According to GGA-PBEsol, the indium yttrium aluminum nitride InYAl2N4 [P3m1] (+3% biaxial strain in the (0001) plane) has a lattice parameter along the a axis of 3.472 Å, a lattice parameter c of 10.61 Å, a mass density of 4.703 g cm⁻³, an average nearest-neighbour interatomic distance of 1.993 Å, a smallest first-neighbour distance of yttrium of 2.145 Å and a distance from yttrium to the furthest atom in its first coordination sphere of 2.302 Å.

At the GGA-PBEsol level, the Co-Pt compound Co3Pt [I4/mmm] (-4.5% uniaxial strain along [001]) shows a lattice parameter along the a axis of 3.671 Å, a lattice parameter c of 13.75 Å, a mass density of 13.33 g cm⁻³, an average nearest-neighbour interatomic distance of 2.514 Å, a smallest first-neighbour distance of cobalt of 2.513 Å and a distance from cobalt to the furthest atom in its first coordination sphere of 2.596 Å.

At the HSE06+D3 level, C3H9ClSn [P21/m] (at 4 GPa) shows a lattice parameter along the a axis of 5.766 Å, a unit cell dimension b of 7.309 Å, a lattice parameter c of 6.100 Å, a mass density of 2.577 g cm⁻³, an average nearest-neighbour interatomic distance of 1.252 Å and a mean distance d_avg of the 3 nearest atoms from the Sn site of 2.112 Å.

At the HSE06 hybrid DFT level, MgCaSi2P4 [I-4] shows a lattice parameter along the a axis of 6.240 Å, a lattice parameter c of 8.691 Å, a mass density of 2.399 g cm⁻³ and an average nearest-neighbour interatomic distance of 2.349 Å.

According to r2SCAN meta-GGA, the manganese silicide Mn5Si3 [P63/mcm] (+1% biaxial strain in the (0001) plane) has a lattice parameter along the a axis of 6.744 Å, a lattice parameter c of 4.503 Å, a mass density of 6.720 g cm⁻³, an average nearest-neighbour interatomic distance of 2.298 Å, a smallest first-neighbour distance of manganese of 2.252 Å and a distance from manganese to the furthest atom in its first coordination sphere of 2.853 Å. Experimentally, unstrained Mn5Si3 (Mn5Si3 type, P63/mcm) has a = 6.91, c = 4.814 Å. Experimentally, unstrained Mn5Si3 (P63/mcm) has a density of 6.02 g/cm³ (X-ray).

At the GGA-PBEsol level, neptunium trichloride [P63/m] shows a lattice parameter along the a axis of 7.291 Å, a lattice parameter c of 4.212 Å, a mass density of 5.881 g cm⁻³ and an average nearest-neighbour interatomic distance of 2.856 Å. As measured, NpCl3 (P63/m) has a = 7.405, c = 4.27 Å (hexagonal) and a density of 5.58 g/cm³ (given as specific gravity).

At the r2SCAN meta-GGA level, Co3AgAl4 [P4/mmm] (at 6 GPa) shows a lattice parameter along the a axis of 2.789 Å, a lattice parameter c of 12.40 Å, a mass density of 6.757 g cm⁻³, an average nearest-neighbour interatomic distance of 2.463 Å, a smallest first-neighbour distance of cobalt of 2.411 Å and a distance from cobalt to the furthest atom in its first coordination sphere of 2.438 Å.

At the r2SCAN meta-GGA level, Zr4Co [Ibam] shows a lattice parameter along the a axis of 5.963 Å, a unit cell dimension b of 13.02 Å, a lattice parameter c of 5.313 Å, a mass density of 6.826 g cm⁻³ and an average nearest-neighbour interatomic distance of 2.685 Å.

At the GGA-PBEsol level, the cobalt nickel boride CoNiB2 [Pmc21] shows a lattice parameter along the a axis of 2.970 Å, a unit cell dimension b of 3.876 Å, a lattice parameter c of 5.351 Å, a mass density of 7.507 g cm⁻³ and an average nearest-neighbour interatomic distance of 1.940 Å.

At the r2SCAN meta-GGA level, the Ir-Pt compound Ir7Pt [Fmm2] (+3% uniaxial strain along [001]) shows a lattice parameter along the a axis of 5.442 Å, a unit cell dimension b of 8.841 Å, a lattice parameter c of 9.758 Å, a mass density of 21.79 g cm⁻³, an average nearest-neighbour interatomic distance of 2.709 Å and a smallest first-neighbour distance of platinum of 2.721 Å.

According to r2SCAN+rVV10, Zr2TiSe3Te3 [P3m1] has a lattice parameter along the a axis of 3.818 Å, a lattice parameter c of 19.43 Å, a mass density of 5.757 g cm⁻³ and an average nearest-neighbour interatomic distance of 2.743 Å.

According to r2SCAN meta-GGA, the lanthanum cobalt copper carbide LaCo3CuC [P6/mmm] has a lattice parameter along the a axis of 5.101 Å, a lattice parameter c of 6.684 Å, a mass density of 8.626 g cm⁻³ and an average nearest-neighbour interatomic distance of 2.208 Å.

At the r2SCAN meta-GGA level, Hg5STe4 [Imm2] (+1% biaxial strain in the (010) plane) shows a lattice parameter along the a axis of 4.617 Å, a unit cell dimension b of 22.66 Å, a lattice parameter c of 6.475 Å, a mass density of 7.577 g cm⁻³, an average nearest-neighbour interatomic distance of 2.738 Å and a smallest first-neighbour distance of mercury of 2.594 Å.

According to r2SCAN meta-GGA, the W-Mo-Ni compound W2Mo2Ni [P1] (+1.5% biaxial strain in the (001) plane) has a lattice parameter along the a axis of 3.252 Å, a unit cell dimension b of 5.007 Å, a lattice parameter c of 5.164 Å, a mass density of 13.60 g cm⁻³, an average nearest-neighbour interatomic distance of 2.655 Å and a smallest first-neighbour distance of tungsten of 2.649 Å.

According to r2SCAN meta-GGA, the Pd-Cu-Ag-Sn compound Pd4CuAgSn2 [P4/nmm] has a lattice parameter along the a axis of 4.453 Å, a lattice parameter c of 13.00 Å, a mass density of 10.75 g cm⁻³, an average nearest-neighbour interatomic distance of 2.738 Å, a smallest first-neighbour distance of palladium of 2.699 Å and a distance from palladium to the furthest atom in its first coordination sphere of 3.403 Å.

According to r2SCAN meta-GGA, Sb4Ta2O11 [P-1] has a lattice parameter along the a axis of 6.665 Å, a unit cell dimension b of 7.555 Å, a lattice parameter c of 10.09 Å, a mass density of 6.819 g cm⁻³, an average nearest-neighbour interatomic distance of 1.980 Å and a smallest first-neighbour distance of antimony of 1.984 Å.